We ran r2SCAN+rVV10 on the reaction Ge-O + HF → Ge-F + H-O of one molecule with one Ge-O bond in amorphous GeO2 (at one 1.76 Å bond picked as typical, with the attacked Ge bonded to O at 1.75, O at 1.76, O at 1.77 and O at 1.77 Å, and the leaving O to 2 Ge at an angle of 126° to the bond, in the product) (remark: a learned potential made the glass; the attacked bond doesn't fully break) and found that its attacked-Ge Bader charge is 2.53 e, its Bader charge q(O) of the leaving atom is -1.28 e, its Bader charge q of the F from the incoming molecule is -0.73 e and its QTAIM charge of the transferred H atom is 0.68 e.